| compound | symmetry | system | theory | remark | result |
|---|---|---|---|---|---|
| amorphous ternary oxide containing gallium and zinc in a mole ratio of 1 to 5 | - | O atom (bonded to 2 Ga and 1 Zn; to 2 Ga and 2 Zn without the defect; 2.71 Å from the defect) at an O vacancy holding two H (charge 0; as two H on metals; the missing O was bonded to 2 Ga and 1 Zn; nearest metals Ga at 1.7 Å, Zn at 1.9 Å, Ga at 2.9 Å, Zn at 3.4 Å and Zn at 3.6 Å) | HSE06 on r2SCAN geometries | such values missed their lab check; a learned potential made the glass; includes a lasting rearrangement of the glass | ¹⁷O QCC (C_Q) 5.96 MHz |
| splitting of a free, rearranged CFClI₂⁺ ion into neutral CClI₂ and a singly charged fluorine cation | - | - | ωB97M-V//ωB97X-D3(BJ) | not checked against measurements | E_diss at 0 K 12.44 eV |
| β-gallium sesquioxide | C2/m | vacancy-Mg pair (v(O)–Mg(Ga)), net charge +1, O and Ga sites with O–Ga bond lengths of 1.87–2.08 Å (×4) and 1.94–2.08 Å (×6) respectively | r2SCAN meta-GGA | such values missed their lab check, which had only other elements | Ga 2p core-electron binding energy shift ΔCEBE referenced to defect-free bulk (initial-state model, mean of 2 atoms at a distance of 2.7 Å from the defect centre) 0.68 eV; Ga 2p core-electron binding energy shift ΔCEBE referenced to defect-free bulk (initial-state model, mean of 2 atoms at a distance of 3.2 Å from the defect centre) 0.13 eV; initial-state chemical shift of the gallium 2p binding energy for one atom 3.5 Å from the centre of the defect, referenced to the perfect lattice 0.62 eV |
| amorphous phase of In-Ga-Zn-O with 4:1:1 cation stoichiometry | - | In atom (bonded to 5 O; to 6 O without the defect; 2.15 Å from the defect) at an O vacancy (charge 0; the missing O was bonded to 3 In and 1 Zn; nearest metals Zn at 1.9 Å, In at 2.0 Å, In at 2.1 Å, In at 2.3 Å and In at 3.7 Å) | r2SCAN meta-GGA | not checked against measurements; a learned potential made the glass; it may ionize in a larger cell; with the core hole its sign may differ | initial-state ΔBE(In 1s) vs. the In mean in the defect-free film -0.25 eV; initial-state contribution to the In 1s binding energy shift, referenced to the same atom with no defect present 0.55 eV |
| ruthenium film growth reaction RuO₄(g) + 4 CH₃OH(g) → Ru(s) + 4 HCHO(g) + 4 H₂O(g) | - | - | ωB97M(2) with measured sublimation enthalpies | the same calculation in ωB97M-V missed its lab check | enthalpy change of the reaction at 298 K -3.38 eV |
| Σ51 (551)[1-10] symmetric tilt grain boundary in diamond-cubic C | - | - | DFT (PBEsol) | not checked against measurements | GB energy 2.459 J m⁻² |
| amorphous InGaZnO4 (cooled at 3 K/ps) | - | O atom (bonded to 1 In and 2 Ga; 3.23 Å from the defect) at an O vacancy (charge +2; the missing O was bonded to 3 In; nearest metals In at 1.9 Å, In at 2.3 Å, In at 2.3 Å, Ga at 3.0 Å and Ga at 3.5 Å) | LAK on r2SCAN geometries | such values missed their lab check; a learned potential made the glass | ¹⁷O QCC (C_Q) 2.05 MHz |
| gas-phase reaction BH2(NEt2) → BH + HNEt2 | - | - | r2SCAN-D4//PBE0-D3(BJ) | not checked against measurements; the program warned about an electronic state | ΔH_298K for the reaction 524.6 kJ/mol |
| monoclinic hafnium(IV) oxide | - | substitutional Os impurity at the Hf site, spin-polarized, total moment 2 μB at charge state 0 and 1 μB at charge state -1 | HISS | such values missed their lab check | Eem for electron capture at q = 0 (vertical, if radiative) 1.57 eV; Franck-Condon photoionization energy for electron release from charge -1 3.42 eV |
| gaseous arsine (AsH3) | - | As atom (bonded to 3 H), isolated gas-phase molecule | RPBE ΔSCF on r2SCAN+rVV10 geometries | its lab check passed, but lacked some of these elements; its calibration, in a metal, may not carry over | As 3d5/2 ionization potential (IP, relative to vacuum, aligned to one experimental line) 48.92 eV |
| H-terminated 4H-SiC(0001̄) | - | neutral O atom on C's site, slab area 0.98 nm² per cell | r2SCAN+rVV10 | a state is metallic, and so sensitive to the k-mesh; its k-points omit Γ, so the gap may be too wide | calculated gap of the thin slab with its surface states (with O in the top atomic layer, without that site's H) 0.00 eV |
| C on O's site in free-standing monolayer BiOCl | - | - | r2SCAN+rVV10+SOC | one charge is never the lowest in HSE06 (negative U); such values missed their lab check | double donor level (+2/+1) above Ev 2.06 eV; double donor level (+2/+1) below Ec 0.79 eV; ε(+2/+1) − E_vac -5.68 eV; donor level (+1/0) above Ev 1.63 eV; donor level (+1/0) below Ec 1.21 eV; ε(+1/0) − E_vac -6.10 eV |